According to r²SCAN, Ca2InSbO6 (C2/m) (-1.6% biaxial strain in the (100) plane) has a maximum distance from O to its first-shell neighbors of 2.405 Å and an ε⊥ (normal to the (100) plane) of 1.398 %.